First-principles data

Ge/ZnS0.25Se0.5Te0.25 heterojunction on GaAs(110) / HSE06+SOC / VBO (Ge − ZnS0.25Se0.5Te0.25) 1.175 eV / computed band gap of Ge 0.711 eV / computed band gap of ZnS0.25Se0.5Te0.25 1.966 eV
LaGaO3/SrHf0.25Ge0.75O3 heterojunction on SrHf0.25Ge0.75O3(001) / a dielectric-dependent hybrid+SOC / VBO (LaGaO3 − SrHf0.25Ge0.75O3) -0.003 eV / computed band gap of LaGaO3 5.922 eV / computed band gap of SrHf0.25Ge0.75O3 4.681 eV
ZnS0.4375Te0.5625/Al0.875Ga0.125P0.5625Sb0.4375 on InP(110) / HSE06+SOC / VBO (ZnS0.4375Te0.5625 − Al0.875Ga0.125P0.5625Sb0.4375) -0.427 eV / computed band gap of ZnS0.4375Te0.5625 1.800 eV / computed band gap of Al0.875Ga0.125P0.5625Sb0.4375 1.373 eV
β-Al0.75Ga1.25O3/β-AlIn0.25Ga0.75O3 heterojunction on β-AlIn0.25Ga0.75O3(−201) / a dielectric-dependent hybrid+SOC (remark: this method failed a lab check: barrier for holes) / VBO (β-Al0.75Ga1.25O3 − β-AlIn0.25Ga0.75O3) -0.076 eV
GaAs/Hg0.5Mg0.5S0.875Te0.125 on Cd0.625Mg0.375S(110) / HSE06+SOC / VBO (GaAs − Hg0.5Mg0.5S0.875Te0.125) 0.890 eV / computed band gap of GaAs 0.870 eV / computed band gap of Hg0.5Mg0.5S0.875Te0.125 1.637 eV
KTaO3/AgNbO3 heterojunction on KTa0.75Nb0.25O3(001) / a dielectric-dependent hybrid+SOC / VBO (KTaO3 − AgNbO3) -0.853 eV / computed band gap of KTaO3 3.772 eV / computed band gap of AgNbO3 2.241 eV
Cd0.3125Mg0.6875S/Ge heterojunction on Ge(110) / HSE06+SOC / VBO (Cd0.3125Mg0.6875S − Ge) -2.691 eV / computed band gap of Cd0.3125Mg0.6875S 3.523 eV / computed band gap of Ge 0.716 eV
MgS0.875Se0.125/Al0.25Ga0.75As heterojunction on Al0.25Ga0.75As(110) / HSE06+SOC / VBO (MgS0.875Se0.125 − Al0.25Ga0.75As) -2.414 eV / computed band gap of MgS0.875Se0.125 4.238 eV / computed band gap of Al0.25Ga0.75As 1.620 eV
K0.5Ag0.5NbO3/BaTiO3 on K0.5Ag0.5NbO3(001) / a dielectric-dependent hybrid+SOC / VBO (K0.5Ag0.5NbO3 − BaTiO3) 0.049 eV / computed band gap of K0.5Ag0.5NbO3 2.731 eV / computed band gap of BaTiO3 3.199 eV
Al0.8125Ga0.1875N/In0.125Al0.5625Ga0.3125N heterojunction on GaN(0001) / HSE06+SOC (remark: this method failed a lab check: barrier for holes) / VBO (Al0.8125Ga0.1875N − In0.125Al0.5625Ga0.3125N) -0.124 eV
Y0.5Bi0.5Al0.25In0.75O3/KNbO3 on KNbO3(001) / a dielectric-dependent hybrid+SOC / VBO (Y0.5Bi0.5Al0.25In0.75O3 − KNbO3) 0.672 eV / computed band gap of Y0.5Bi0.5Al0.25In0.75O3 4.057 eV / computed band gap of KNbO3 2.889 eV
β-Al0.25In0.25Ga1.5O3/β-Ga2O3 heterojunction on β-Al0.5Ga1.5O3(−201) / a dielectric-dependent hybrid+SOC (remark: this method failed a lab check: barrier for holes) / VBO (β-Al0.25In0.25Ga1.5O3 − β-Ga2O3) 0.118 eV
In0.5Al0.3125Ga0.1875As/Zn0.8125Cd0.1875S0.4375Te0.5625 heterojunction on InP(110) / HSE06+SOC / VBO (In0.5Al0.3125Ga0.1875As − Zn0.8125Cd0.1875S0.4375Te0.5625) 0.264 eV / computed band gap of In0.5Al0.3125Ga0.1875As 1.105 eV / computed band gap of Zn0.8125Cd0.1875S0.4375Te0.5625 1.764 eV
Mg0.125Cd0.1875Zn0.6875O/ZnO heterojunction on ZnO(0001) / HSE06+SOC (remark: this method failed a lab check: barrier for holes) / VBO (Mg0.125Cd0.1875Zn0.6875O − ZnO) -0.066 eV
Al0.1875Ga0.8125N/AlN heterojunction on AlN(0001) / HSE06+SOC (remark: this method failed a lab check: barrier for holes) / VBO (Al0.1875Ga0.8125N − AlN) 0.724 eV
Si0.0625Ge0.9375/AlAs0.875Sb0.125 heterojunction on Ge(110) / HSE06+SOC / VBO (Si0.0625Ge0.9375 − AlAs0.875Sb0.125) 0.906 eV / computed band gap of Si0.0625Ge0.9375 0.740 eV / computed band gap of AlAs0.875Sb0.125 1.596 eV